Q: What does DFT (PBEsol) give for Sb2InSn in P4/mmm (-3% biaxial strain in the (001) plane)?
A: The average in-plane normal stress (+ tensile, − compressive) is -5.886 GPa.